DFT results

We ran DFT-r2SCAN on Cs₂Ti₆O₆N₃ (P-3, #147) and found that its formation energy is -2.52 eV/atom. We ran DFT-r2SCAN on ThScAl (P4mm, #99) and found that its shear modulus is 41 GPa and its Young's modulus is 102 GPa. When AuSb2 (Pa-3) is calculated with DFT-r2SCAN, the shear modulus is 30 GPa and the Young's modulus is 79 GPa. When Sb₂P₃N₇ (P-42₁m, #113) is calculated with r2SCAN+rVV10, the energy above competing phases is 116 meV/atom.